Simulation summary

| compound | space group | case | method | result |
|---|---|---|---|---|
| magnesium zinc oxide MgZn3O4 | Pm, no. 6 | - | PBEsol | ΔE_f -1.79 eV atom⁻¹ |
| CdHgAsI | R3m, no. 160 | (11-20)-oriented surface, 6.9 Å thin film | PBE | E_vac − E_CBM 4.03 eV |